{"compound": "cesium bismuth oxide (CsBiO3)", "space_group": "Pm-3m, No. 221", "method": "r2SCAN", "spin polarisation of the current, negative for the minority spin [%]": 1, "lowest plasma frequency of any direction [eV]": 2.32, "highest plasma frequency of any direction [eV]": 2.32, "resistivity times mean free path [10⁻¹⁶ Ω m²]": 32.5, "resistivity times mean free path, along the best axis [10⁻¹⁶ Ω m²]": 32.5, "resistivity times mean free path, along the worst axis [10⁻¹⁶ Ω m²]": 32.5}
{"compound": "Ba7Bi8O24", "space_group": "P-4m2", "method": "r2SCAN", "width of the clear window above the lowest plasmon [eV]": 0.52, "width of the hyperbolic range of photon energy [eV]": 0.00, "chroma C*": 17, "lightness L*": 36, "redness a*": -9, "yellowness b*": -15}
{"compound": "Ba2Si3Te2O12", "space_group": "Fdd2", "method": "r2SCAN", "formation energy [eV/atom]": -2.46}
{"compound": "Sb4Te4SeS", "space_group": "R-3m, No. 166", "method": "r2SCAN+rVV10", "volume [Å³/atom]": 30.7}
{"compound": "In2Zn4LiNaTe8", "space_group": "P-42m, No. 111", "method": "HSE06", "formation energy [eV/atom]": -0.66}
{"compound": "iron platinum oxide (Fe2Pt2O7)", "space_group": "P2_1/c, No. 14", "method": "r2SCAN+U", "density [g/cm³]": 8.64, "energy above competing phases [meV/atom]": 16}
{"compound": "LiAlF4", "space_group": "P21/c", "system": "(100) surface", "method": "r2SCAN+rVV10", "surface energy [J/m2]": 0.79}
{"compound": "lanthanum bismuth oxide (La2BiO2)", "space_group": "Cmcm, No. 63", "method": "r2SCAN+rVV10", "density [g/cm³]": 7.38, "energy above competing phases [meV/atom]": -107, "cohesive energy [eV/atom]": 6.29, "states at Fermi level [per eV per atom]": 0.04}
{"compound": "trilead tetraoxide", "space_group": "P4_2/mbc, No. 135", "method": "r2SCAN", "density [g/cm³]": 8.64, "energy above competing phases [meV/atom]": -25, "cohesive energy [eV/atom]": 3.97, "experiment": "density 9.1 g/cm³ (298 K), cohesive energy 3.3927 eV per atom (tetragonal, 0 K)"}
{"compound": "YTaIr2Sb2", "space_group": "Pmn21", "method": "r2SCAN", "formation energy [eV/atom]": -0.87}
{"compound": "La4HfTiNb2O6N6", "space_group": "P1", "method": "r2SCAN", "volume [Å³/atom]": 13.3}
{"compound": "copper gold aluminum telluride (CuAuAl2Te4)", "space_group": "I-4, No. 82", "system": "temperature: 600, bands: hse06, carriers: electrons, doping: 19", "method": "r2SCAN's bands fitted to HSE06's (with spin-orbit coupling)", "band gap of the bands used, in HSE06 with spin-orbit coupling [eV]": 1.56}
{"compound": "lanthanum copper aluminum telluride (LaCu2AlTe4)", "space_group": "I-42m, No. 121", "method": "HSE06+D3", "net magnetic moment [μB/atom]": 0.00}
{"compound": "molybdenum technetium silicide (MoTc2Si)", "space_group": "P4_2/mmc, No. 131", "system": "(211) surface plane", "method": "r2SCAN", "work function [eV]": 4.37}
{"compound": "MgNi3B2", "space_group": "P6222", "method": "PBEsol", "resistivity at 300 K of a square wire 8 nm wide [μΩ cm]": 45.0}
{"compound": "AlSiP", "space_group": "P3m1", "method": "r2SCAN+rVV10", "density [g/cm³]": 2.34, "energy above competing phases [meV/atom]": 36, "cohesive energy [eV/atom]": 4.49}